First-principles data

- CaCoF5 (C2/m, no. 12): r2SCAN meta-GGA largest on-site spin moment 3.219 Bohr magnetons
- La6SbBi5 (C2/m, no. 12), uniaxial [100] strain of +0.75%: r2SCAN meta-GGA first-shell Sb bond distance (max.) 3.305 Å, average Poisson strain -0.215 %
- Si2H2Cl4 (P21/c, no. 14), at p = 1 GPa: HISS computed E_gap 6.41 eV
- Ta2WMoCo8 (P3m1): r2SCAN meta-GGA aggregate shear-wave velocity V_S 2.576 km/s, θ_D from elastic constants 370.0 K
- InGa2Se4 (P-42m, no. 111), under biaxial strain of -1.2% in the (100) plane: HSE06 hybrid DFT mean density of states in a window of roughly ±0.2 eV centred on E_F 0.273 states/eV per atom
- Y9Al3SO2 (P-3m1, no. 164), uniaxial [0001] strain of +0.75%: DFT (PBEsol) mean density of states in a window of roughly ±0.4 eV centred on E_F 0.598 states/eV per atom, strain energy E_s 0.411 meV/atom, applied uniaxial stress (σ > 0 for tension) 0.756 GPa
- V8CrTa (C2/m): HSE06 hybrid DFT V/N 13.4 Å³/atom
- Hf2MnS4 (C2/m, no. 12): SevenNet-l3i5 (machine-learned potential) K_0 83 GPa